DFT results

Within LAK on r2SCAN geometries, an O atom (bonded to 3 In and 1 Ga; 3.05 Å from the defect) at an O vacancy holding one H (charge -1; as H on metal; the missing O was bonded to 1 In and 2 Zn; nearest metals Zn at 1.8 Å, In at 1.9 Å, Zn at 1.9 Å, In at 3.1 Å and Ga at 3.5 Å) in amorphous In-Ga-Zn-O (In:Ga:Zn = 3:1:2) (remark: such values missed their lab check; a learned potential made the glass; it may ionize in a larger cell; metals trap two of the electrons, and in HSE06 such forms are almost never as stable as charge +1) is found to have a ¹⁷O quadrupole coupling constant (C_Q) of 3.16 MHz.

An O atom (bonded to 2 Ga; 3.30 Å from the defect) at an O vacancy holding one H (charge +1; as H on metal; the missing O was bonded to 3 Ga; nearest metals Ga at 1.9 Å, Ga at 2.3 Å, Ga at 2.7 Å, Ga at 2.9 Å and Ga at 2.9 Å) in amorphous InGaO_x (In/Ga = 1/2) was studied in LAK on r2SCAN geometries (remark: such values missed their lab check; a learned potential made the glass), where its ¹⁷O quadrupole coupling constant (C_Q) equals -6.39 MHz.

Within r2SCAN with semicore states, an O atom (bonded to 1 Ga and 2 Zn at 1.82 to 2.00 Å) in amorphous In-Ga-Zn-O (In:Ga:Zn = 2:1:2) (quenched structure 5, no defects) (remark: such values missed their lab check; a learned potential made the glass) is found to have a ¹⁷O quadrupole coupling constant (C_Q) of -2.15 MHz.

An O atom (bonded to 2 In and 2 Zn; to 3 In and 2 Zn without the defect; 2.59 Å from the defect) at interstitial H (charge -1; as H on metal; nearest metals In at 1.9 Å, In at 1.9 Å, In at 2.5 Å, In at 3.1 Å and In at 3.4 Å) in amorphous InZnO_x (In/Zn = 2/1) was studied in r2SCAN meta-GGA (remark: such values missed their lab check; a learned potential made the glass; the structure isn't a minimum in HSE06; usually not the lowest form at this charge; includes a lasting rearrangement of the glass), where its ¹⁷O quadrupole coupling constant (C_Q) equals 2.98 MHz and its electric field gradient asymmetry parameter equals 0.70.

An O atom (bonded to 2 In, 1 Ga and 1 Zn; to 2 In and 1 Ga without the defect; 3.72 Å from the defect) at interstitial H (charge -1; as a hydroxyl; nearest metals Zn at 2.5 Å, Ga at 2.7 Å, Zn at 2.7 Å, In at 2.9 Å and In at 2.9 Å) in amorphous In-Ga-Zn-O (In:Ga:Zn = 2:1:3) was studied in LAK on r2SCAN geometries (remark: such values missed their lab check; a learned potential made the glass; it may ionize in a larger cell; metals trap two of the electrons, and in HSE06 such forms are almost never as stable as charge +1; includes a lasting rearrangement of the glass), where its ¹⁷O quadrupole coupling constant (C_Q) equals 3.41 MHz.

An O atom (bonded to 3 Ga; 3.89 Å from the defect) at an O vacancy holding two H (charge +2; as one H on metal and a hydroxyl; the missing O was bonded to 3 Ga; nearest metals Ga at 1.7 Å, Ga at 2.1 Å, Ga at 2.9 Å, Ga at 3.3 Å and Ga at 3.4 Å) in Ga2O3 in the amorphous phase was studied in LAK on r2SCAN geometries (remark: such values missed their lab check; a learned potential made the glass), where its ¹⁷O quadrupole coupling constant (C_Q) equals 5.04 MHz.

An O atom (bonded to 1 Ga and 2 Zn; 2.98 Å from the defect) at interstitial H (charge -1; as H on metal; nearest metals Zn at 1.7 Å, Zn at 1.7 Å, Zn at 2.8 Å, Zn at 3.1 Å and Ga at 3.2 Å) in amorphous GaZnO_x (Ga/Zn = 1/1) was studied in HSE06 on r2SCAN geometries (remark: such values missed their lab check; a learned potential made the glass; usually not the lowest form at this charge; the sign means little, as η is near 1), where its ¹⁷O quadrupole coupling constant (C_Q) equals 4.61 MHz.

An O atom (of a hydroxyl; neighbours Ga at 1.88 Å (which has 4 O), Zn at 2.07 Å (4 O); H at 0.969 Å; 0.97 Å from the defect) at interstitial H (charge -1; as a hydroxyl; nearest metals Ga at 2.4 Å, Zn at 2.6 Å, In at 3.0 Å, Ga at 3.1 Å and Ga at 3.5 Å) in amorphous In-Ga-Zn-O (In:Ga:Zn = 1:2:1) was studied in r2SCAN meta-GGA (remark: such values missed their lab check; a learned potential made the glass; it may ionize in a larger cell; metals trap two of the electrons, and in HSE06 such forms are almost never as stable as charge +1; the sign means little, as η is near 1), where its ¹⁷O quadrupole coupling constant (C_Q) equals -6.81 MHz and its electric field gradient asymmetry parameter equals 0.87.

An O atom (bonded to 1 In and 2 Ga at 1.82 to 2.10 Å) in amorphous In-Ga-Zn-O (In:Ga:Zn = 3:2:1) (quenched structure 4, no defects) was studied in LAK on r2SCAN geometries (remark: such values missed their lab check; a learned potential made the glass), where its ¹⁷O quadrupole coupling constant (C_Q) equals 4.59 MHz.

An O atom (bonded to 1 Ga and 3 Zn; 3.35 Å from the defect) at an O vacancy (charge +2; the missing O was bonded to 1 In and 3 Zn; nearest metals Zn at 2.0 Å, Zn at 2.0 Å, In at 2.4 Å, Zn at 2.5 Å and Zn at 2.9 Å) in amorphous In-Ga-Zn-O (In:Ga:Zn = 1:3:6) was studied in HSE06 on r2SCAN geometries (remark: such values missed their lab check; a learned potential made the glass), where its ¹⁷O quadrupole coupling constant (C_Q) equals 1.33 MHz.

Within HSE06 on r2SCAN geometries, an O atom (bonded to 1 In, 1 Ga and 1 Zn; 3.84 Å from the defect) at an O vacancy holding one H (charge -1; as H on metal; the missing O was bonded to 1 In, 1 Ga and 2 Zn; nearest metals In at 1.6 Å, Ga at 1.6 Å, Zn at 2.5 Å, Ga at 2.9 Å and Zn at 2.9 Å) in amorphous In-Ga-Zn oxide (In:Ga:Zn = 1:1:2) (remark: such values missed their lab check; a learned potential made the glass; metals trap two of the electrons, and in HSE06 such forms are almost never as stable as charge +1) is found to have a ¹⁷O quadrupole coupling constant (C_Q) of 5.06 MHz.

An O atom (bonded to 1 In and 2 Ga; 3.71 Å from the defect) at an O vacancy holding two H (charge 0; as two H on metals; the missing O was bonded to 2 In, 1 Ga and 1 Zn; nearest metals In at 2.0 Å, Ga at 2.3 Å, Zn at 2.6 Å, In at 2.6 Å and Zn at 3.5 Å) in low-density non-crystalline InGaZnO4 (mass density 4.75 g/cm³) was studied in LAK on r2SCAN geometries (remark: such values missed their lab check; a learned potential made the glass; includes a lasting rearrangement of the glass), where its ¹⁷O quadrupole coupling constant (C_Q) equals 4.57 MHz.

Within HSE06 on r2SCAN geometries, an O atom (bonded to 1 In and 2 Zn; 3.00 Å from the defect) at interstitial H (charge -1; as H on metal; nearest metals Zn at 1.6 Å, In at 2.0 Å, Zn at 2.4 Å, Zn at 2.7 Å and Zn at 3.1 Å) in amorphous InZnO_x (In/Zn = 1/1) (remark: such values missed their lab check; a learned potential made the glass; usually not the lowest form at this charge; includes a lasting rearrangement of the glass; the sign means little, as η is near 1) is found to have a ¹⁷O quadrupole coupling constant (C_Q) of 1.76 MHz.

Within HSE06 on r2SCAN geometries, an O atom (bonded to 3 Ga; 3.00 Å from the defect) at an O vacancy (charge +2; the missing O was bonded to 3 In and 1 Ga; nearest metals Ga at 1.8 Å, In at 2.1 Å, In at 2.1 Å, In at 2.6 Å and Ga at 3.8 Å) in amorphous InGaO_x (In/Ga = 2/1) (remark: such values missed their lab check; a learned potential made the glass; includes a lasting rearrangement of the glass) is found to have a ¹⁷O quadrupole coupling constant (C_Q) of 6.08 MHz.

An O atom (bonded to 3 Ga and 1 Zn at 1.95 to 2.02 Å) in amorphous In-Ga-Zn oxide (In:Ga:Zn = 1:4:1) (defect-free, quenched sample 6) was studied in LAK on r2SCAN geometries (remark: such values missed their lab check; a learned potential made the glass), where its ¹⁷O quadrupole coupling constant (C_Q) equals -1.87 MHz.

Within LAK on r2SCAN geometries, an O atom (bonded to 2 Ga and 1 Zn at 1.85 to 1.86 Å) in amorphous In-Ga-Zn oxide (In:Ga:Zn = 4:1:1) (defect-free, quenched sample 7) (remark: such values missed their lab check; a learned potential made the glass) is found to have a ¹⁷O quadrupole coupling constant (C_Q) of 4.51 MHz.

An O atom (bonded to 3 Ga; 2.71 Å from the defect) at an O vacancy with one H 3.9 Å away (charge -1; as H on metal; the missing O was bonded to 2 Ga and 1 Zn; the metals nearest to the vacant site are Zn at 1.2 Å, Ga at 1.8 Å, Ga at 2.2 Å, Zn at 3.1 Å and Zn at 3.6 Å) in amorphous In-Ga-Zn oxide (In:Ga:Zn = 1:3:2) was studied in LAK on r2SCAN geometries (remark: such values missed their lab check; a learned potential made the glass; metals trap two of the electrons, and in HSE06 such forms are almost never as stable as charge +1; includes a lasting rearrangement of the glass), where its ¹⁷O quadrupole coupling constant (C_Q) equals 5.28 MHz.

Within LAK on r2SCAN geometries, an O atom (bonded to 4 In at 2.06 to 2.24 Å) in amorphous InGaO_x (In/Ga = 3/1) (quenched structure 7, no defects) (remark: such values missed their lab check; a learned potential made the glass) is found to have a ¹⁷O quadrupole coupling constant (C_Q) of -1.98 MHz.

Within r2SCAN meta-GGA, an O atom (bonded to 3 Ga; 3.99 Å from the defect) at an O vacancy (charge 0; the missing O was bonded to 3 Ga; nearest metals Ga at 1.3 Å, Ga at 1.4 Å, Ga at 3.0 Å, Ga at 3.2 Å and Ga at 3.5 Å) in amorphous GaZnO_x (Ga/Zn = 5/1) (remark: such values missed their lab check; a learned potential made the glass; includes a lasting rearrangement of the glass) is found to have a ¹⁷O quadrupole coupling constant (C_Q) of 6.02 MHz and an electric field gradient asymmetry parameter of 0.77.

Within LAK on r2SCAN geometries, an O atom (bonded to 4 Zn; 2.81 Å from the defect) at an O vacancy (charge +2; the missing O was bonded to 2 In and 2 Zn; nearest metals Zn at 2.3 Å, Zn at 2.3 Å, In at 2.7 Å, In at 3.0 Å and Zn at 3.0 Å) in amorphous InZnO_x (In/Zn = 1/2) (remark: such values missed their lab check; a learned potential made the glass) is found to have a ¹⁷O quadrupole coupling constant (C_Q) of 3.01 MHz.

An O atom (bonded to 4 In; 2.75 Å from the defect) at an O vacancy (charge +2; the missing O was bonded to 4 In; nearest metals In at 2.2 Å, In at 2.4 Å, In at 2.7 Å, In at 2.8 Å and In at 3.5 Å) in amorphous In-Ga-Zn-O (In:Ga:Zn = 10:1:1) was studied in HSE06 on r2SCAN geometries (remark: such values missed their lab check; a learned potential made the glass), where its ¹⁷O quadrupole coupling constant (C_Q) equals -1.20 MHz.

An O atom (bonded to 1 In and 3 Zn; 3.10 Å from the defect) at an O vacancy (charge +2; the missing O was bonded to 4 Zn; nearest metals Zn at 1.9 Å, Zn at 2.0 Å, Zn at 2.1 Å, Zn at 2.9 Å and Zn at 3.3 Å) in amorphous InZnO_x (In/Zn = 1/5) was studied in r2SCAN meta-GGA (remark: such values missed their lab check; a learned potential made the glass), where its ¹⁷O quadrupole coupling constant (C_Q) equals 0.95 MHz and its electric field gradient asymmetry parameter equals 0.43.

An O atom (bonded to 1 Ga and 3 Zn; 3.86 Å from the defect) at an O vacancy (charge +2; the missing O was bonded to 4 Zn; nearest metals Zn at 2.2 Å, Zn at 2.6 Å, Zn at 2.8 Å, Ga at 3.1 Å and Zn at 3.3 Å) in amorphous GaZnO_x (Ga/Zn = 1/2) was studied in r2SCAN meta-GGA (remark: such values missed their lab check; a learned potential made the glass; includes a lasting rearrangement of the glass), where its ¹⁷O quadrupole coupling constant (C_Q) equals 2.27 MHz and its electric field gradient asymmetry parameter equals 0.47.

An O atom (bonded to 1 Ga and 3 Zn; 3.75 Å from the defect) at an O vacancy (charge 0; the missing O was bonded to 3 In; nearest metals In at 1.8 Å, In at 2.0 Å, In at 2.5 Å, Zn at 3.4 Å and Ga at 3.5 Å) in amorphous In-Ga-Zn-O (In:Ga:Zn = 2:3:1) was studied in LAK on r2SCAN geometries (remark: such values missed their lab check; a learned potential made the glass), where its ¹⁷O quadrupole coupling constant (C_Q) equals -1.62 MHz.

Within LAK on r2SCAN geometries, an O atom (bonded to 1 In and 3 Zn; 2.49 Å from the defect) at an O vacancy (charge +2; the missing O was bonded to 1 In and 3 Zn; nearest metals Zn at 2.3 Å, In at 2.3 Å, Zn at 2.6 Å, Zn at 2.7 Å and Zn at 2.7 Å) in amorphous In-Zn oxide (In:Zn = 1:3) (remark: such values missed their lab check; a learned potential made the glass) is found to have a ¹⁷O quadrupole coupling constant (C_Q) of -2.20 MHz.

Within r2SCAN meta-GGA, an O atom (bonded to 3 In and 1 Zn; 3.38 Å from the defect) at an O vacancy (charge 0; the missing O was bonded to 2 In and 2 Zn; nearest metals Zn at 1.6 Å, Zn at 1.8 Å, In at 1.8 Å, In at 2.5 Å and Zn at 3.7 Å) in amorphous In-Ga-Zn oxide (In:Ga:Zn = 3:1:1) (remark: such values missed their lab check; a learned potential made the glass) is found to have a ¹⁷O quadrupole coupling constant (C_Q) of -1.34 MHz and an electric field gradient asymmetry parameter of 0.78.

Within LAK on r2SCAN geometries, an O atom (bonded to 2 In and 1 Ga; 2.59 Å from the defect) at an O vacancy with one H 3.0 Å away (charge -1; as H on metal; the missing O was bonded to 3 Ga; the metals nearest to the vacant site are Ga at 1.4 Å, Ga at 1.7 Å, Ga at 2.2 Å, Ga at 3.5 Å and Ga at 3.5 Å) in amorphous InGaO_x (In/Ga = 1/5) (remark: such values missed their lab check; a learned potential made the glass; metals trap two of the electrons, and in HSE06 such forms are almost never as stable as charge +1; includes a lasting rearrangement of the glass) is found to have a ¹⁷O quadrupole coupling constant (C_Q) of 5.65 MHz.

Within LAK on r2SCAN geometries, an O atom (bonded to 3 In and 1 Ga; 2.36 Å from the defect) at an O vacancy (charge +2; the missing O was bonded to 1 In and 2 Ga; nearest metals Ga at 2.2 Å, Ga at 2.3 Å, In at 2.5 Å, Ga at 2.8 Å and Ga at 3.6 Å) in amorphous InGaO_x (In/Ga = 1/1) (remark: such values missed their lab check; a learned potential made the glass; the sign means little, as η is near 1) is found to have a ¹⁷O quadrupole coupling constant (C_Q) of 3.24 MHz.

An O atom (bonded to 2 Ga and 2 Zn at 1.86 to 2.17 Å) in amorphous GaZnO_x (Ga/Zn = 1/5) (quenched structure 6, no defects) was studied in r2SCAN with semicore states (remark: such values missed their lab check; a learned potential made the glass), where its ¹⁷O quadrupole coupling constant (C_Q) equals 3.74 MHz.

Within r2SCAN meta-GGA, an O atom (bonded to 4 In; 2.77 Å from the defect) at interstitial H (charge -1; as H on metal; nearest metals In at 1.9 Å, In at 2.0 Å, In at 2.9 Å, In at 3.1 Å and In at 3.3 Å) in amorphous InZnO_x (In/Zn = 5/1) (remark: such values missed their lab check; a learned potential made the glass; usually not the lowest form at this charge; includes a lasting rearrangement of the glass) is found to have a ¹⁷O quadrupole coupling constant (C_Q) of 2.76 MHz and an electric field gradient asymmetry parameter of 0.57.

An O atom (bonded to 2 Ga and 1 Zn; 2.20 Å from the defect) at an O vacancy with one H 4.1 Å away (charge -1; as H on metal; the missing O was bonded to 2 Ga and 1 Zn; the metals nearest to the vacant site are Zn at 1.3 Å, Ga at 1.4 Å, Ga at 2.5 Å, Ga at 3.3 Å and Ga at 3.7 Å) in amorphous Ga-Zn oxide (Ga:Zn = 2:1) was studied in LAK on r2SCAN geometries (remark: such values missed their lab check; a learned potential made the glass; metals trap two of the electrons; includes a lasting rearrangement of the glass), where its ¹⁷O quadrupole coupling constant (C_Q) equals 4.27 MHz.